Simulation summary

- monoclinic ordered In<sub>1.5</sub>Al<sub>0.5</sub>O<sub>3</sub> (No. 8): HSE06@PBE theoretical smallest direct gap 2.931 eV
- cubic Li<sub>5</sub>SbO (No. 216), on the lattice of Li5BiO: PBE electron effective mass m* 0.10 m₀
- GaCl<sub>3</sub> (gallium chloride), 2D sheet: HSE06 conduction band minimum below the vacuum level 3.37 eV
- monoclinic GeSi<sub>11</sub> (No. 8): PBEsol (remark: doubtful: the gap is so narrow that the bands may be inverted) electron effective mass m* 0.27 m₀